Formula	Space group	System	Theory	Result
Pb7S4Se3	Cm	Au substituting for Pb (site 7 of 7), 1 in 21	r²SCAN	lattice constant a 7.440 angstrom; unit-cell parameter b 4.277 angstrom; cell parameter along the c axis 24.44 angstrom; ⟨d⟩ from the doped site to its 6 NNs 2.962 angstrom; lattice volume change on a per-atom basis -0.637 %
TaTiC	P3m1	(11-20) slab, film thickness 4.6 Å	GGA-PBEsol	N(E) within ~0.2 eV of E_F 0.787 states/eV per atom
RhCoPt2	R-3m	-	GGA-PBEsol	calculated band-gap energy 0.00 eV
CoFe2Ni3	P1	-	GGA-PBEsol	N(E) within ~0.4 eV of E_F 1.063 states/eV per atom; spin polarization around the Fermi energy -51.09 %; maximum local spin moment 2.572 Bohr magnetons